compound & symmetry & system & theory & remark & transition level above valence band (-1/-2) [eV] & transition level below conduction band (-1/-2) [eV] \\
\hline
2H-MoS$_2$ & P6$_3$/mmc & point defect Mo$_{i}$ & r2SCAN+rVV10 with HSE06 band edges & further charges may be stable & 1.40 & 0.07 \\